Computed values

We ran DFT-PBEsol on the Nb12InSn3 (100) surface in Pmmm, orthorhombic and found that its surface energy per unit area is 2.19 J/m².

When the YbBr2 (110) surface in Pbca, orthorhombic is calculated with DFT-r2SCAN, the surface energy per unit area is 0.34 J/m².

We ran DFT-r2SCAN on the CsYSe4 (112) surface in P4/nbm, tetragonal and found that its surface energy per unit area is 0.37 J/m².

We ran DFT-r2SCAN on the (112) surface of Ta2B in I4/m and found that its surface energy per unit area is 3.41 J/m².

We ran r2SCAN+rVV10 on the ScHf3S6 (001) surface in C2/m, monoclinic and found that its surface energy per unit area is 0.74 J/m².

When the (01-18) surface of Ti4VAl2CN2 in R3m is calculated with DFT-r2SCAN, the surface energy per unit area is 2.19 J/m².

We ran DFT-r2SCAN on the Y12Co6Si (111) surface in Im-3, cubic and found that its surface energy per unit area is 1.21 J/m².

When the Li4LaPd2 (100) surface in P4_2/mnm, tetragonal is calculated with DFT-r2SCAN, the surface energy per unit area is 0.73 J/m².